At the DFT (r2SCAN) level, K3Na2InO4 in P21/c shows an elastic constant (C11) of 84.7 GPa, an elastic constant (C12) of 31.8 GPa, an elastic constant (C13) of 37.4 GPa, an elastic constant (C22) of 75.4 GPa, an elastic constant (C23) of 29.5 GPa and an elastic constant (C33) of 56.9 GPa.
According to DFT (r2SCAN), SnGaPtCa in Cmc2₁ has a wavelength (dip in reflectance) of 490 nm and a reflectance (dip in reflectance) of 45 %.